Calculated properties

crystal & case & functional & remark & spin density integrated over the atom's Voronoi cell [electrons] \\
\hline
Si & complex of an arsenic substitutional and a zinc substitutional, charge +1, spin 1, about C3v symmetry, nucleus: Si with 4 Si at 2.35 to 2.36 Å, 7.7 Å from the atom with the most spin, mean of 6 alike & r2SCAN on HSE06 geometries & the ground state is unsure; probably depends on the cell's size & 0.015 \\